vacant O site in a stack of non-crystalline ZrO2 between TiN(001) contacts with 5.2×10¹⁴ more O atoms per cm², 5.9 Å from the electrode's outer plane at interface 2, in the amorphous ZrO2, at a site bonded to 4 Zr, 8.6×10¹³ per cm²
functional: r²SCAN
remark: one site in one model; includes a wider rearrangement of the stack; a lone defect's would differ; not checked against measurements
E_f(E_F,electrode) relative to molecular O2: 3.44 eV
scavenging energy of this site's O into the electrode onto an inner N site, the displaced N moving towards or into the interface (negative if favorable): 3.25 eV
O scavenging energy with this site's O substituting at an already empty N site in the electrode (negative = energy gain): -1.30 eV
E(O moved to nearer interface) − E(O at this site): 1.81 eV

Al on Ru's site in a stack of amorphous Al2O3 between Ru(0001) electrodes, in the electrode's outer plane at interface 1, at a site bonded to 1 O + 9 Ru, 10.5×10¹³ per cm²
functional: PBEsol
remark: one site in one model; not checked against measurements
formation energy at the electrode's Fermi level, against fcc Al and hcp Ru: -1.80 eV

Cl_O in an amorphous-Al2O3 stack between Mo(110) electrodes carrying 6.2×10¹⁴ additional O per cm², 8.7 Å from the electrode's outer plane at interface 1, in the amorphous Al2O3, at a site bonded to 3 Al, 8.9×10¹³ per cm²
functional: HSE06
remark: one site in one model; includes a wider rearrangement of the stack; a lone defect's would differ; not checked against measurements
formation energy at the metal gate Fermi level, chemical potentials from Cl2 and O2 molecules: 4.21 eV

vacant O site in a stack of non-crystalline HfO2 between TaN(001) contacts with 4.8×10¹⁴ more O atoms per cm², 9.6 Å from the electrode's outer plane at interface 2, in the amorphous HfO2, at a site bonded to 4 Hf, 8.0×10¹³ per cm²
functional: LAK
remark: one site in one model; not checked against measurements
E_f(E_F,electrode) relative to molecular O2: 5.91 eV
O scavenging energy with this site's O substituting at an already empty N site in the electrode (negative = energy gain): 4.28 eV
E(O moved to nearer interface) − E(O at this site): 3.02 eV